Compound, Space group, Case, Functional, Remark, Electron affinity [eV]
RhNbO4, P2/c, "(001) surface, 7.7 Å film", HSE, -, 5.1
MgZnSe2, #26, "(010) facet, 7.1 Å thin film", HSE, -, 3.2
InGa2BAs4, Cm, "(010) surface, 9.8 Å film", HSE, -, 4.1
ScSiSe3, #148, "2D sheet, 2-layer stack", rVV10, -, 5.0
Rb2LiCrBr6, P-3m1, "(10-10) surface, 18.9 Å film", r2SCAN+rVV10, -, 3.8
BaSrO2, P-6m2, "(11-20) surface, 5.5 Å film", HSE, -, 1.3
HfFeNiSi2, #119, "(100) facet, 3.7 Å thin film", HISS, doubtful, 4.0
InAl4P2As3, #8, "(010) facet, 4.0 Å thin film", HISS, -, 3.5